Calculated properties

## 3-layer stack of α-In2Se3-type Ga2Se3 (fourfold side up) in AcBbA BaCcB CbAaC stacking, stacking listed bottom to top, anions in uppercase
optB86b-vdW results
remark: not checked against measurements
lattice constant (fixed at the monolayer value): 3.800 angstrom

## a bilayer of SnSSe (S-Sn-Se from the bottom) on HfSe2 sliding from AbC AcB to AbC BaC stacking, sites lettered from the bottom, anions in capitals, strained to a common lattice
rev-vdW-DF2 results
remark: not checked against measurements
a-axis lattice constant: 3.746 angstrom

## MoS<sub>2</sub>, 6 layers, stacked AbA BcB CaC BcB CaC AbA, stacking listed bottom to top, anions in uppercase
r²SCAN+rVV10 results
lattice constant (fixed at the monolayer value): 3.171 angstrom
electrostatic potential jump from the vacuum below to the vacuum above: -166.8 mV
out-of-plane polarization P_2D (positive upward): -1.477 pC/m

## bilayer of GaSe-type Ga2SeTe (Se-Ga-Ga-Te from the bottom) on SnSe2 sliding from AbC AbbA to AbC BccB stacking, stacking written from the bottom layer up, anion sites capitalized, lattice mismatch fully accommodated by strain
DFT-LDA results
remark: not checked against measurements
a-axis lattice constant: 3.819 angstrom

## bilayer of GaSe-type GaInS2 (S-Ga-In-S from the bottom) on SnSe2 sliding from AbC AbbA to AbC BccB stacking, stacking written from the bottom layer up, anion sites capitalized, lattice mismatch fully accommodated by strain
r²SCAN+rVV10 results
remark: not checked against measurements
a-axis lattice constant: 3.759 angstrom
biaxial strain in the SnSe<sub>2</sub> layer: -1.48 %
biaxial strain of the GaSe-type GaInS2 (S-Ga-In-S from the bottom) layer: 1.34 %
magnitude of the electrostatic potential step across a lone GaSe-type GaInS2 layer on this lattice: 0.342 V
change in the potential step ΔV = V(vacuum above) − V(vacuum below): 6.4 mV
switchable vertical polarization in 2D (half the absolute difference in areal dipole density between the two states): 0.028 pC/m

## parallel-aligned bilayer H-WTe<sub>2</sub> during the sliding transition from AbA-BcB to AbA-CaC, stacking listed bottom to top, anions in uppercase
rev-vdW-DF2 results
remark: not checked against measurements
lattice constant (fixed at the monolayer value): 3.531 angstrom
change in the potential step ΔV = V(vacuum above) − V(vacuum below): 112.6 mV
switchable vertical polarization in 2D (half the absolute difference in areal dipole density between the two states): 0.499 pC/m
C<sub>11</sub> (2D, monolayer): 94.0 N/m
C<sub>12</sub> (2D, monolayer): 15.5 N/m

## bilayer of GaSe-type GaInS2 (S-Ga-In-S from the bottom) on ZrS2 sliding from AbC AccA to AbC BaaB stacking, stacking written from the bottom layer up, anion sites capitalized, lattice mismatch fully accommodated by strain
r²SCAN+rVV10 results
remark: not checked against measurements
a-axis lattice constant: 3.693 angstrom
biaxial strain in the ZrS<sub>2</sub> layer: 0.45 %
biaxial strain of the GaSe-type GaInS2 (S-Ga-In-S from the bottom) layer: -0.44 %
magnitude of the electrostatic potential step across a lone GaSe-type GaInS2 layer on this lattice: 0.424 V
change in the potential step ΔV = V(vacuum above) − V(vacuum below): -33.5 mV
switchable vertical polarization in 2D (half the absolute difference in areal dipole density between the two states): 0.148 pC/m

## a bilayer of GaSe-type Ga2SSe (S-Ga-Ga-Se from the bottom) on PtSe2 sliding from AbC AccA to AbC BaaB stacking, sites lettered from the bottom, anions in capitals, strained to a common lattice
optB86b-vdW results
remark: not checked against measurements
a-axis lattice constant: 3.696 angstrom
change in the potential step ΔV = V(vacuum above) − V(vacuum below): -92.2 mV
switchable vertical polarization in 2D (half the absolute difference in areal dipole density between the two states): 0.408 pC/m